First-principles data

MS-B86bl predicts that BaSr3Cu4Sb4 (C2/m) (remark: doubtful: it includes the strain energy of another functional's geometry) has a heat of formation of -0.71 eV per atom.

DFT (PBEsol) gives LaCuZnAl2 (I-4m2) a heat of formation of -0.37 eV per atom.

r2SCAN meta-GGA gives Li2PbS3 (Imm2) a heat of formation of -0.88 eV per atom.

r2SCAN+D3(BJ) predicts that BeZnSe2 (Pna2_1) (remark: doubtful: it includes the strain energy of another functional's geometry) has a heat of formation of -0.86 eV per atom.

r2SCAN-L gives W2SiP (P4mm) a heat of formation of -0.17 eV per atom.

PET-MAD-S 1.6 (machine-learned potential) gives Tl2PtF6 (Fm-3m) a heat of formation of -1.89 eV per atom.

PET-OMat-S (machine-learned potential) predicts that BaTl2Te4 (Cccm) has a heat of formation of -0.58 eV per atom.

DFT (PBEsol) predicts that Ni4SeO3 (I-42m) has a heat of formation of -0.52 eV per atom.

HSE06 hybrid DFT gives BaCdCu2Zn (I-4m2) a heat of formation of -0.08 eV per atom.

r2SCAN meta-GGA gives YTaN2 (P6_3/mmc) a heat of formation of -1.64 eV per atom.

DFT (PBEsol) gives ScNbS4 (P2/c) a heat of formation of -1.23 eV per atom.

DFT (PBEsol) gives Zn4Cd2Te5Se (Cm) a heat of formation of -0.41 eV per atom.

DFT (PBEsol) gives SrIrNi (Imma) a heat of formation of -0.15 eV per atom.

PET-OMat-S (machine-learned potential) gives ordered HgSe0.5Te0.5 (I-42d) a heat of formation of -0.17 eV per atom.

r2SCAN meta-GGA predicts that Ru3PtCu2Al6 (I4mm) has a heat of formation of -0.69 eV per atom.

r2SCAN+D3(BJ)+SOC gives Ti3Ru (Immm) a heat of formation of -0.45 eV per atom.

PET-MAD-S 1.6 (machine-learned potential) gives AgSbSn2 (P4/mmm) (remark: doubtful: it relaxed to a cell whose proportions differ from the given one's by over 8%) a heat of formation of 0.22 eV per atom.

LAK gives IrAl2 (P-62m) a heat of formation of -0.87 eV per atom.

r2SCAN meta-GGA predicts that Mo6B2Ge (P312) has a heat of formation of 0.21 eV per atom.

SCAN predicts that RbZnSbI6 (P312) (remark: doubtful: it includes the strain energy of another functional's geometry) has a heat of formation of -0.85 eV per atom.

rev-vdW-DF2 predicts that Hf2GaC (P6_3/mmc) has a heat of formation of -0.83 eV per atom.

DFT-LDA gives Cd6STe5 (C222) (remark: doubtful: it includes the strain energy of another functional's geometry) a heat of formation of -0.38 eV per atom.

optB88-vdW predicts that SrRh2P2 (P3_221) has a heat of formation of -1.01 eV per atom.

PET-MAD-S 1.6 (machine-learned potential) gives CsLi2Sb (R-3m) a heat of formation of -0.71 eV per atom.

DFT (PBEsol) gives Cu2InAlOSe3 (P1) a heat of formation of -0.67 eV per atom.

DFT (PBEsol) gives Ba3Bi2 (P-3m1) a heat of formation of -0.95 eV per atom.

r2SCAN meta-GGA predicts that CrCu3Te2Se2 (Cmm2) has a heat of formation of -0.26 eV per atom.

DFT-LDA gives ScGa2AlSb4 (C2/m) (remark: doubtful: it includes the strain energy of another functional's geometry) a heat of formation of -0.14 eV per atom.

HSE06+D3(BJ) gives SbAsP2 (Cm) (remark: doubtful: it relaxed to a cell whose proportions differ from the given one's by over 8%) a heat of formation of 0.16 eV per atom.

r2SCAN meta-GGA gives ordered Ge0.75Si0.25 (R3m) a heat of formation of 0.01 eV per atom.

HSE06 hybrid DFT gives HfSi5C4Ge2 (P3m1) a heat of formation of 0.18 eV per atom.

optB88-vdW gives HfTaNbIr (F-43m) a heat of formation of -0.47 eV per atom.